We ran PBEsol on HSE06 geometries on B on C's site next to interstitial F in 4H-SiC (P63mc) (4H polytype, charge -1, spin 1/2, on the quasi-cubic site of C, about Cs symmetry, nucleus: Si with 1 F at 1.88 Å, 3 C at 1.88 to 1.94 Å and 1 B at 2.03 Å, 2.03 Å from the atom with the most spin, mean of 2 alike) (remark: this charge is never the stable one; the isotropic part lacks core polarization) and found that its isotropic hyperfine constant a(²⁹Si) is -48.6 MHz and its anisotropic part b of the silicon-29 hyperfine interaction (where A∥ = a + 2b) is -10.5 MHz.